Calculated properties

r2SCAN+U and HSE06 predicts that Co1 O6 Rh2 Ti1 (R3) has an elastic stiffness C15 of 1.6 GPa.
r2SCAN+rVV10 predicts that Ba1 Po1 (Fm-3m) has an avg. on-site spring constant k of Ba of 54 N/m and an avg. on-site spring constant k of Po of 51 N/m.